{"compound": "aqueous oxidation of the Si-Si bond of Si(AsH2)(SiH3)(OH)-SiH3 (a cluster model of silicon with arsenic) by H2O2", "system": "3 additional explicit water molecules, 1 M etchant, stepwise oxidation", "method": "ωB97M-V/C-PCM//B3LYP-D4", "remark": "this method missed its lab check", "Gibbs energy barrier at 25 °C (largest rise from the reactants or any minimum reached first) [kJ/mol]": 90.9, "log10 of the Eyring rate per bond in s⁻¹ (25 °C, 1 mol/L of etchant)": -3.1}
{"compound": "the aqueous oxidation of the Si-H bond of SiH(SiH3)2-H (a cluster model of silicon) by H2O2", "system": "1 further explicit water, etchant at 1 mol/L, multistep oxidation", "method": "r2SCAN-D4/SMD//B3LYP-D4", "remark": "this method missed its lab check", "Gibbs energy barrier at 25 °C (largest rise from the reactants or any minimum reached first) [kJ/mol]": 135.6, "log10 of the Eyring rate per bond in s⁻¹ (25 °C, 1 mol/L of etchant)": -11.0}
{"compound": "Si-Si oxidation in SiH₂F-SiH₃ (Si cluster model) by aqueous H₂O₂ + HF", "system": "concerted oxidation pathway, 3 extra explicit waters, 1 mol L⁻¹ pre-associated etchant", "method": "ωB97M-V/C-PCM//B3LYP-D4", "remark": "this method missed its lab check", "Gibbs energy barrier at 25 °C (largest rise from the reactants or any minimum reached first) [kJ/mol]": 84.6, "log10 of the Eyring rate per bond in s⁻¹ (25 °C, 1 mol/L of preassociated etchant)": -2.0}
{"compound": "the aqueous cleavage of the Si-Si bond of SiF3-SiH2SiH3 (a cluster model of silicon) by HF", "system": "3 further explicit waters, etchant at 1 mol/L, associative path", "method": "r2SCAN-D4/SMD//B3LYP-D4", "remark": "this method missed its lab check; B3LYP-D4 and ωB97M-V disagree, so the saddle may be misplaced", "Gibbs energy barrier at 25 °C (largest rise from the reactants or any minimum reached first) [kJ/mol]": 84.5, "log10 of the Eyring rate per bond in s⁻¹ (25 °C, 1 mol/L of etchant)": -2.0}
{"compound": "Zr-O bond-breaking step in wet etching of ZrO₂ (modeled by the Zr(OH)₃-OZr(OH)₃ cluster) by liquid water", "system": "hydrolysis in pure H₂O, 2 explicit waters in addition to the reactants", "method": "ωB97M-V/SMD//B3LYP-D4", "remark": "this method missed its lab check; rough, as its top isn't a saddle; the metal has fewer neighbors than in many solids, so may react far more easily than its film; the metal may hold too few waters; ωB97M-V's barriers on metals are below measured ones; forms with a further bridge, which can be much lower, were left out", "Gibbs energy barrier at 25 °C (largest rise from the reactants or any minimum reached first) [kJ/mol]": 50.7, "log10 of the Eyring rate per bond in s⁻¹ (25 °C, in pure water)": 3.9}
{"compound": "aqueous Si-N acid hydrolysis of Si(NH₂)₃-NH₂ (SiN cluster model) with H₃O⁺", "system": "2 extra explicit H2O, [etchant] = 1 M, associative pathway", "method": "PBE0-D3(BJ)/SMD//B3LYP-D4", "remark": "this method missed its lab check; ωB97M-V's Si-N barriers are far below those from measured etch rates", "Gibbs energy barrier at 25 °C (largest rise from the reactants or any minimum reached first) [kJ/mol]": 36.3, "log10 of the Eyring rate per bond in s⁻¹ (25 °C, 1 mol/L of etchant)": 6.4}
{"compound": "HF₂⁻-induced splitting of WO₂(OH)-OWO₂OH (WO₃ model cluster) at its W–O bond under aqueous conditions", "system": "3 additional explicit waters, etchant concentration 1 mol L⁻¹, via initial coordination of the entering ligand to the metal, not the lowest route located", "method": "PBE0-D3(BJ)/SMD//B3LYP-D4", "remark": "this method missed its lab check; the metal has fewer neighbors than in many solids, so may react far more easily than its film; the metal may hold too few waters; ωB97M-V's barriers on metals are below measured ones; forms with a further bridge, which can be much lower, were left out", "Gibbs energy barrier at 25 °C (largest rise from the reactants or any minimum reached first) [kJ/mol]": 52.4}
{"compound": "aqueous HF₂⁻ attack on the Si-H bond of the H-rich nitride or polysilazane model cluster SiH(NH₂)₂-H", "system": "3 additional explicit water molecules, 1 M etchant, associative mechanism, second alternative to the lowest pathway found", "method": "LC-ωPBE-D3(BJ)/SMD//B3LYP-D4", "remark": "this method missed its lab check", "Gibbs energy barrier at 25 °C (largest rise from the reactants or any minimum reached first) [kJ/mol]": 111.0}
{"compound": "aqueous scission of the Si-Si bond in Si(OH)₂-Si by OH⁻ together with N(CH₃)₄⁺ on the edge of a 10-atom silicon cage terminated with H, a cluster model of Si (100)", "system": "explicit solvation by 3 extra waters, 1 molar etchant in preassociated form, associative channel", "method": "r2SCAN-D4/SMD//B3LYP-D4", "remark": "this method missed its lab check", "Gibbs energy barrier at 25 °C (largest rise from the reactants or any minimum reached first) [kJ/mol]": 59.6, "log10 of the Eyring rate per bond in s⁻¹ (25 °C, 1 mol/L of preassociated etchant)": 2.4}
{"compound": "Si-H oxidation in Si(SiH₃)₂(OH)-H by H₂O₂ with HCl in water (Si cluster model)", "system": "nonconcerted oxidation, 3 additional explicit H₂O, 1 M preformed etchant complex", "method": "ωB97M-V/SMD//B3LYP-D4", "remark": "this method missed its lab check", "Gibbs energy barrier at 25 °C (largest rise from the reactants or any minimum reached first) [kJ/mol]": 104.8, "log10 of the Eyring rate per bond in s⁻¹ (25 °C, 1 mol/L of preassociated etchant)": -5.6}
{"compound": "Si–O bond cleavage in Si(CH₂Cl)(CH₃)₂-OSiH₃ (silylated oxide or low-k film cluster model) by OH⁻ in aqueous solution", "system": "3 extra explicit H2O, [etchant] = 1 M, associative pathway", "method": "ωB97M-V/SMD//B3LYP-D4", "remark": "this method missed its lab check", "Gibbs energy barrier at 25 °C (largest rise from the reactants or any minimum reached first) [kJ/mol]": 63.7, "log10 of the Eyring rate per bond in s⁻¹ (25 °C, 1 mol/L of etchant)": 1.6, "log10 of the second-order Eyring rate constant per bond in L mol⁻¹ s⁻¹ (25 °C, dilute limit)": 1.6}
{"compound": "reaction in which H₂O₂ in water oxidizes the germanium–silicon bond of the SiGe model cluster GeH(GeH₃)(SiH₃)-SiH₃", "system": "3 further explicit waters, etchant at 1 mol/L, a second alternative to the lowest path found, one-step oxidation", "method": "PBE0-D3(BJ)/SMD//B3LYP-D4", "remark": "this method missed its lab check; ωB97M-V's barriers for Ge and SiGe are far above those from measured etch rates", "Gibbs energy barrier at 25 °C (largest rise from the reactants or any minimum reached first) [kJ/mol]": 119.6}
{"compound": "Ga–N bond breaking in GaF₂(H₂O)-NHGa(OH)₂(H₂O) (GaN model cluster) by H₂O₂(aq) with its O–O bond retained", "system": "3 additional explicit waters, etchant concentration 1 mol L⁻¹, via initial coordination of the entering ligand to the metal, not the lowest route located", "method": "ωB97M-V/SMD//B3LYP-D4", "remark": "this method missed its lab check; the metal has fewer neighbors than in many solids, so may react far more easily than its film; the metal may hold too few waters; ωB97M-V's barriers on metals are below measured ones; forms with a further bridge, which can be much lower, were left out", "Gibbs energy barrier at 25 °C (largest rise from the reactants or any minimum reached first) [kJ/mol]": 72.9}
{"compound": "HF₂⁻-induced splitting of Si(GeH₃)(OH)₂-GeH₃ (SiGe model cluster) at its Si–Ge bond under aqueous conditions", "system": "6 extra explicit H2O, [etchant] = 1 M, associative pathway", "method": "PBE0-D3(BJ)/SMD//B3LYP-D4", "remark": "this method missed its lab check; ωB97M-V's barriers for Ge and SiGe are far above those from measured etch rates", "Gibbs energy barrier at 25 °C (largest rise from the reactants or any minimum reached first) [kJ/mol]": 49.7, "log10 of the Eyring rate per bond in s⁻¹ (25 °C, 1 mol/L of etchant)": 4.1}
{"compound": "aqueous oxidation of the Si-B bond of SiF3-BH3⁻ (a cluster model of boron-doped silicon) by peracetic acid", "system": "3 additional explicit water molecules, 1 M etchant, stepwise oxidation", "method": "LC-ωPBE-D3(BJ)/SMD//B3LYP-D4", "remark": "this method missed its lab check", "Gibbs energy barrier at 25 °C (largest rise from the reactants or any minimum reached first) [kJ/mol]": 131.0, "log10 of the Eyring rate per bond in s⁻¹ (25 °C, 1 mol/L of etchant)": -10.2}
{"compound": "the aqueous cleavage of the V-O bond of VO(OH)2-OVO(OH)2 (a cluster model of V2O5) by HF2⁻", "system": "3 further explicit waters, etchant at 1 mol/L, an alternative to the lowest path found, a path on which the metal first binds the new group", "method": "ωB97M-V/SMD//B3LYP-D4", "remark": "this method missed its lab check; the metal has fewer neighbors than in many solids, so may react far more easily than its film; the metal may hold too few waters; ωB97M-V's barriers on metals are below measured ones; forms with a further bridge, which can be much lower, were left out", "Gibbs energy barrier at 25 °C (largest rise from the reactants or any minimum reached first) [kJ/mol]": 28.6}
{"compound": "wet-etch step hydrolysing the Ge-H bond of Ge(GeH₃)₃-H (Ge cluster model) with water and assisting H₃PO₄", "system": "3 extra explicit H2O, [etchant] = 1 M, direct route, no adduct", "method": "PBE0-D3(BJ)/SMD//B3LYP-D4", "remark": "this method missed its lab check; ωB97M-V's barriers for Ge and SiGe are far above those from measured etch rates", "Gibbs energy barrier at 25 °C (largest rise from the reactants or any minimum reached first) [kJ/mol]": 150.6, "log10 of the Eyring rate per bond in s⁻¹ (25 °C, 1 mol/L of etchant)": -13.6}
{"compound": "Si–Cl bond scission by HF₂⁻(aq) in the Si(SiH₃)₃–Cl cluster representing a halogen-etched Si surface", "system": "6 extra explicit H2O, [etchant] = 1 M, associative pathway", "method": "LC-ωPBE-D3(BJ)/SMD//B3LYP-D4", "remark": "this method missed its lab check; rough, as its top isn't a saddle", "Gibbs energy barrier at 25 °C (largest rise from the reactants or any minimum reached first) [kJ/mol]": 44.2, "log10 of the Eyring rate per bond in s⁻¹ (25 °C, 1 mol/L of etchant)": 5.1}
{"compound": "breaking of the Al-As bond in a cluster model of AlAs, AlCl₂(H₂O)-AsH₂, on reaction with H₃PO₄ in the aqueous phase", "system": "3 further explicit waters, etchant at 1 mol/L, a second alternative to the lowest path found, a path on which the metal first binds the new group", "method": "ωB97M-V/SMD//B3LYP-D4", "remark": "this method missed its lab check; the metal has fewer neighbors than in many solids, so may react far more easily than its film; the metal may hold too few waters; ωB97M-V's barriers on metals are below measured ones", "Gibbs energy barrier at 25 °C (largest rise from the reactants or any minimum reached first) [kJ/mol]": 22.5}
{"compound": "aqueous cleavage of the Si-O bond of Si(OH)3-OB(OH)2 (a cluster model of borosilicate glass) by F⁻ with NH4⁺", "system": "explicit solvation by 3 extra waters, 1 molar etchant in preassociated form, associative channel", "method": "ωB97M-V/C-PCM//B3LYP-D4", "remark": "this method missed its lab check", "Gibbs energy barrier at 25 °C (largest rise from the reactants or any minimum reached first) [kJ/mol]": 48.4, "log10 of the Eyring rate per bond in s⁻¹ (25 °C, 1 mol/L of preassociated etchant)": 4.3}
{"compound": "aqueous cleavage of the Si-O bond of Si(CH3)(OH)2-OSiH3 (a cluster model of a low-k organosilicate) by H2O2 (keeping its O-O bond)", "system": "3 extra explicit H2O, [etchant] = 1 M, associative alternative to the lowest pathway found", "method": "PBE0-D3(BJ)/SMD//B3LYP-D4", "remark": "this method missed its lab check", "Gibbs energy barrier at 25 °C (largest rise from the reactants or any minimum reached first) [kJ/mol]": 96.4}
{"compound": "solution-phase oxidation by HO₂⁻ of the Si–Si linkage in Si(SiH₃)F₂–SiH₃ (a cluster mimicking silicon, with water as solvent)", "system": "2 additional explicit waters, etchant concentration 1 mol L⁻¹, via a stepwise oxidation mechanism, not the lowest route located", "method": "ωB97M-V/C-PCM//B3LYP-D4", "remark": "this method missed its lab check; rough, as a constrained structure stands in for a saddle", "Gibbs energy barrier at 25 °C (largest rise from the reactants or any minimum reached first) [kJ/mol]": 35.6}
{"compound": "NH₂O⁻ (aq) cleavage of Si-H at an edge SiH-H group of a 10-atom, H-passivated silicon cage representing a (100) surface", "system": "3 extra explicit H2O, [etchant] = 1 M, associative pathway", "method": "LC-ωPBE-D3(BJ)/SMD//B3LYP-D4", "remark": "this method missed its lab check", "Gibbs energy barrier at 25 °C (largest rise from the reactants or any minimum reached first) [kJ/mol]": 67.7, "log10 of the Eyring rate per bond in s⁻¹ (25 °C, 1 mol/L of etchant)": 0.9}
{"compound": "splitting of the Si–F bond in Si(SiH₃)₃–F (a cluster mimicking Si after halogen-based etching) by molecular water under aqueous conditions", "system": "microsolvated with 1 extra H2O, in neat H2O, adduct-free direct route", "method": "ωB97M-V/SMD//B3LYP-D4", "remark": "this method missed its lab check", "Gibbs energy barrier at 25 °C (largest rise from the reactants or any minimum reached first) [kJ/mol]": 98.9, "log10 of the Eyring rate per bond in s⁻¹ (25 °C, in pure water)": -4.5}